{"formula": "KMnF3", "case": "film with its surfaces parallel to the (100) planes, thickness ~9 Å, H replacing the outermost F atoms", "xc": "HSE12", "electron affinity [eV]": 1.32}
{"formula": "LaRhPdIn2", "sg": "P4/nmm", "xc": "HSE06 hybrid DFT", "remark": "doubtful: it includes the strain energy of another functional's geometry", "formation energy [eV per atom]": -0.79}
{"formula": "HfTiC2", "sg": "R3m", "case": "B substituting for C (site 7 of 8), 12.5% B", "xc": "DFT (PBEsol)", "density of states within about 0.4 eV of the Fermi level [states/eV per atom]": 0.173}
{"formula": "La2Ni3Si2", "sg": "C2/m", "case": "(110)-oriented surface, film thickness 10.4 Å", "xc": "r2SCAN meta-GGA", "calculated band gap [eV]": 0.00}
{"formula": "NiCO5", "sg": "P1", "case": "neutral point defect O_i, cell size N_atoms = 35", "xc": "r2SCAN meta-GGA", "remark": "doubtful: a missing or small moment may come from starting with too little spin, or none", "net spin moment of the cell [μB]": 10}
{"formula": "Rb2AgCoCl6", "sg": "P-3m1", "xc": "TM", "calculated smallest direct gap [eV]": 1.254}
{"formula": "Sr2RhCoSi2", "sg": "P-4m2", "case": "neutral point defect V_Sr, cell size N_atoms = 24", "xc": "DFT-LDA", "density of states within about 0.4 eV of the Fermi level [states/eV per atom]": 0.593}
{"formula": "ZrTi3N4", "sg": "I4/mmm", "case": "(100) surface, 10.8 Å film", "xc": "r2SCAN meta-GGA", "surface energy [J/m²]": 1.42}
{"formula": "Ba3La3As2PSe3", "sg": "Cm", "xc": "HSE06 hybrid DFT", "calculated band gap [eV]": 1.33}
{"formula": "Ti3CrC4", "sg": "R-3m", "case": "neutral Ti vacancy (site 2 of 2), 32-atom cell", "xc": "r2SCAN+rVV10", "density of states within about 0.4 eV of the Fermi level [states/eV per atom]": 0.351, "spin polarisation near the Fermi level [%]": 30.39, "net spin moment of the cell [μB]": 5.664, "largest spin moment on one atom [μB]": 1.753}
{"formula": "La3BiSe2", "sg": "P-3m1", "case": "point defect Te_Se, 1 in every 8 substituted", "xc": "HSE06 hybrid DFT", "substitution energy [eV]": 0.76}
{"formula": "GdO2", "sg": "C2/m", "case": "(010)-oriented surface, film thickness 5.8 Å", "xc": "HSE06 hybrid DFT", "largest spin moment on one atom [μB]": 6.931}
{"formula": "Pt2Al", "sg": "Pnma", "case": "(100)-oriented surface, film thickness 5.4 Å", "xc": "r2SCAN+SOC", "density of states within about 0.2 eV of the Fermi level [states/eV per atom]": 0.587}
{"formula": "LiO", "sg": "P42/mnm", "case": "point defect Mg_Li, 1 in every 16 substituted", "xc": "r2SCAN meta-GGA", "net spin moment of the cell [μB]": 1, "largest spin moment on one atom [μB]": 0.453}
{"formula": "Pd2NiAu", "sg": "R-3m", "case": "(10-10)-oriented surface, film thickness 4.0 Å", "xc": "r2SCAN meta-GGA", "surface energy [J/m²]": 1.56}
{"formula": "γ′-Ni3Al", "sg": "Pm-3m", "case": "Nb substituting for Al, 1 in 8", "xc": "r2SCAN meta-GGA", "substitution energy [eV]": 0.36}
{"formula": "Pd6Sn2Te", "sg": "P-62m", "case": "neutral Pd vacancy (12-fold site), 27-atom cell", "xc": "r2SCAN meta-GGA", "mean outward shift of the defect site's first shell of neighbours [Å]": -0.038, "largest shift of a host atom [Å]": 0.143}
{"formula": "3R-MoTe2", "sg": "R3m", "xc": "rev-vdW-DF2", "electron effective mass [electron masses]": 0.52}
{"formula": "Ta2BSe2", "sg": "R-3m", "case": "freestanding sheet, 3-layer", "xc": "HISS", "remark": "doubtful", "work function [eV]": 5.48}
{"formula": "Pd4Te", "sg": "Fdd2", "case": "(010)-oriented surface, film thickness 13.2 Å", "xc": "TM", "remark": "doubtful: it includes the strain energy of another functional's geometry", "surface energy [J/m²]": 1.08}
{"formula": "Nb4Ni", "sg": "Fmmm", "case": "(010)-oriented surface, film thickness 4.3 Å", "xc": "SOGGA", "density of states within about 0.2 eV of the Fermi level [states/eV per atom]": 1.327}
{"formula": "CoPt3Ni3", "sg": "Imm2", "xc": "DFT (PBEsol)", "magnetic moment [μB per atom]": 0.71}
{"formula": "Hf2Ge", "sg": "I4/mcm", "case": "(101)-oriented surface, film thickness 6.1 Å", "xc": "DFT (PBEsol)", "surface energy [J/m²]": 2.20}
{"formula": "AgTeSe4", "sg": "P2/c", "case": "(110)-oriented surface, film thickness 7.9 Å", "xc": "optPBE-vdW", "work function [eV]": 5.12}